DFT results

compound; symmetry; case; method; remark; surface energy [J/m2]
tetragonal Ga3Co4Ta; I4/mmm; (100) slab, 10.2 Å thick layer; HSE06; doubtful: it includes the strain energy of another functional's geometry; 1.6